Computed values

WC gives MgFeO₂ in R3̄m a magnetic moment of 1.00 μB per atom. PBE predicts that Fe₂IrNi in P2/m (remark: not the ground state) has a magnetic moment of 1.35 μB per atom. rSCAN predicts that NiAgCu₂ in R3̄m has a magnetic moment of 0.07 μB per atom. HSE06 predicts that CoAl2O4 in Fd-3m (remark: not the ground state) has a magnetic moment of 0.43 μB per atom.